Computed values

amorphous InGaZnO4, O atom (bonded to 1 In, 1 Ga and 2 Zn; 3.25 Å from the defect) at an O vacancy (charge +2; the missing O was bonded to 1 In and 2 Zn; nearest metals In at 2.2 Å, Zn at 2.4 Å, Zn at 2.5 Å, Ga at 2.7 Å and Ga at 2.8 Å)
functional: HSE06 on r2SCAN geometries
remark: such values missed their lab check; a learned potential made the glass
C_Q (e²qQ/h) of ¹⁷O: -1.77 MHz